* nickel monoaluminide (space group Pm-3m, no. 221), unsupported 1.07-nm-thick nanosheet with (111) faces, made, 13-atomic-layer slab, Al termination on both surfaces, ordered O overlayer adsorbed on the upper one at a coverage of 7.1 atoms/nm², 300 K, current ∥ [10-1]: RPBE on rescaled r²SCAN geometries (remark: not checked against measurements) ballistic electrical conductance per unit transverse length 7.49 G₀/nm, Sharvin conductance per unit cross section GSh/A 0.530 ×10¹⁵ S/m², specific ballistic conductance (G/A) divided by its bulk value 0.532, conductivity relative to bulk at the same constant relaxation time 0.506, ballistic conductance normalised by that of the bare film for the same transport direction 0.757
* molybdenum phosphide (space group P-6m2, no. 187), unsupported 1.12-nm-thick nanosheet with (10-10) faces, made, asymmetric slab of 8 atomic layers, ordered H adlayer of 9.7 atoms/nm² on the P-terminated top surface, T = 300 K, transport along [1-210]: RPBE on rescaled r²SCAN geometries (remark: not checked against measurements) ballistic electrical conductance per unit transverse length 7.26 G₀/nm, Sharvin conductance per unit cross section GSh/A 0.498 ×10¹⁵ S/m², specific ballistic conductance (G/A) divided by its bulk value 0.825, conductivity relative to bulk at the same constant relaxation time 0.580, ballistic conductance normalised by that of the bare film for the same transport direction 0.890
* niobium (space group Im-3m, no. 229), unsupported 1.15-nm-thick nanosheet with (111) faces, made, 12 ML, T = 300 K, I ∥ [10-1]: r2SCAN (remark: not checked against measurements; magnetic here, unlike the bulk, perhaps spuriously; functionals differ widely on its moments) ballistic electrical conductance per unit transverse length 5.12 G₀/nm, Sharvin conductance per unit cross section GSh/A 0.345 ×10¹⁵ S/m², specific ballistic conductance (G/A) divided by its bulk value 0.187, conductivity relative to bulk at the same constant relaxation time 0.0592, ballistic conductance fraction max(G↑, G↓)/(G↑ + G↓) 50 %
* copper dialuminide (space group I4/mcm, no. 140), unsupported 0.99-nm-thick nanosheet with (110) faces, made, 9 atomic layers, Al termination on both faces, as-cut d12 = 1.35 Å to the subsurface Al layer, ordered F overlayer on the top face, coverage 4.9 atoms nm⁻², T = 300 K, I ∥ [001]: PBEsol on rescaled r²SCAN geometries (remark: not checked against measurements) width-normalized ballistic conductance at ΔEF = -0.2 eV 6.97 G₀/nm, width-normalized ballistic conductance at ΔEF = -0.1 eV 7.50 G₀/nm, width-normalized ballistic conductance at ΔEF = +0.1 eV 6.61 G₀/nm, width-normalized ballistic conductance at ΔEF = +0.2 eV 6.24 G₀/nm
* molybdenum (space group Im-3m, no. 229), unsupported 0.73-nm-thick nanosheet with (111) faces, made, 8 ML, T = 300 K, I ∥ [10-1]: RPBE on rescaled r²SCAN geometries (remark: not checked against measurements) width-normalized ballistic conductance at ΔEF = -0.2 eV 7.24 G₀/nm, width-normalized ballistic conductance at ΔEF = -0.1 eV 7.06 G₀/nm, width-normalized ballistic conductance at ΔEF = +0.1 eV 4.99 G₀/nm, width-normalized ballistic conductance at ΔEF = +0.2 eV 5.28 G₀/nm
* ruthenium (space group P6_3/mmc, no. 194), unsupported 1.49-nm-thick nanosheet with (0001) faces, made, 7 ML, T = 300 K, I ∥ [11-20]: PBEsol on rescaled r²SCAN geometries (remark: not checked against measurements) width-normalized ballistic conductance at ΔEF = -0.2 eV 29.6 G₀/nm, width-normalized ballistic conductance at ΔEF = -0.1 eV 31.4 G₀/nm, width-normalized ballistic conductance at ΔEF = +0.1 eV 29.8 G₀/nm, width-normalized ballistic conductance at ΔEF = +0.2 eV 30.0 G₀/nm
* molybdenum disilicide (space group I4/mmm, no. 139), unsupported 1.81-nm-thick nanosheet with (110) faces, made, 8 atomic layers thick, top surface covered by an ordered oxygen overlayer at 5.6 atoms nm⁻², T = 300 K, current ∥ [1-10]: RPBE on rescaled r²SCAN geometries (remark: not checked against measurements) ballistic electrical conductance per unit transverse length 5.49 G₀/nm, Sharvin conductance per unit cross section GSh/A 0.233 ×10¹⁵ S/m², specific ballistic conductance (G/A) divided by its bulk value 2.01, conductivity relative to bulk at the same constant relaxation time 1.09, ballistic conductance normalised by that of the bare film for the same transport direction 0.809
* ruthenium aluminide (space group Pm-3m, no. 221), unsupported 1.9-nm-thick nanosheet with (110) faces, made, 9 atomic layers thick, top surface covered by an ordered oxygen overlayer at 7.9 atoms nm⁻², T = 300 K, current ∥ [001]: PBEsol on rescaled r²SCAN geometries (remark: not checked against measurements; functionals differ widely on its moments) width-normalized ballistic conductance at ΔEF = -0.2 eV 29.8 G₀/nm, width-normalized ballistic conductance at ΔEF = -0.1 eV 27.9 G₀/nm, width-normalized ballistic conductance at ΔEF = +0.1 eV 27.6 G₀/nm, width-normalized ballistic conductance at ΔEF = +0.2 eV 24.9 G₀/nm
* tungsten (space group Im-3m, no. 229), unsupported 1.35-nm-thick nanosheet with (110) faces, made, 6 ML, T = 300 K, I ∥ [1-1-1]: PBEsol + non-self-consistent spin-orbit coupling on rescaled r²SCAN geometries (remark: not checked against measurements) width-normalized ballistic conductance at ΔEF = -0.2 eV 18.0 G₀/nm, width-normalized ballistic conductance at ΔEF = -0.1 eV 18.0 G₀/nm, width-normalized ballistic conductance at ΔEF = +0.1 eV 19.5 G₀/nm, width-normalized ballistic conductance at ΔEF = +0.2 eV 20.9 G₀/nm
* niobium arsenide (space group I4_1md, no. 109), unsupported 0.69-nm-thick nanosheet with (100) faces, made, 4 ML, T = 300 K, I ∥ [010]: RPBE on rescaled r²SCAN geometries (remark: not checked against measurements; a slightly lower magnetic state may exist) width-normalized ballistic conductance at ΔEF = -0.2 eV 3.50 G₀/nm, width-normalized ballistic conductance at ΔEF = -0.1 eV 4.24 G₀/nm, width-normalized ballistic conductance at ΔEF = +0.1 eV 2.93 G₀/nm, width-normalized ballistic conductance at ΔEF = +0.2 eV 3.13 G₀/nm
* aluminum (space group Fm-3m, no. 225), unsupported 0.69-nm-thick nanosheet with (111) faces, made, 3 ML, T = 300 K, I ∥ [1-21]: RPBE on rescaled r²SCAN geometries (remark: not checked against measurements) width-normalized ballistic conductance at ΔEF = -0.2 eV 10.5 G₀/nm, width-normalized ballistic conductance at ΔEF = -0.1 eV 10.1 G₀/nm, width-normalized ballistic conductance at ΔEF = +0.1 eV 11.3 G₀/nm, width-normalized ballistic conductance at ΔEF = +0.2 eV 11.2 G₀/nm
* cobalt disilicide (space group Fm-3m, no. 225), unsupported 0.51-nm-thick nanosheet with (111) faces, made, 5-layer slab, Si-terminated on both sides, outermost Si–Si interlayer spacing 1.53 Å before relaxation, transport along [1-21] at 300 K: RPBE on rescaled r²SCAN geometries (remark: not checked against measurements) ballistic electrical conductance per unit transverse length 5.86 G₀/nm, Sharvin conductance per unit cross section GSh/A 0.876 ×10¹⁵ S/m², specific ballistic conductance (G/A) divided by its bulk value 1.10, conductivity relative to bulk at the same constant relaxation time 0.935